1. amorphous SiO₂ surface model (OH coverage = 4.1 nm⁻²), band of the symmetric Si-Cl stretch of Cl bonded to Si (one mode per cell) at the reacting site before the step O-H* + O-SiCl3* → (O)2SiCl2* + HCl (earlier: SiCl4 binds at O-H and loses Cl as HCl), 1.5 nm² supercell: r2SCAN+rVV10 (remark: one small patch, and a learned potential made the glass) average length of the stretching bonds 2.022 Å, k_∥ (Cartesian, interatomic, along the bond) 16.2 eV/Å²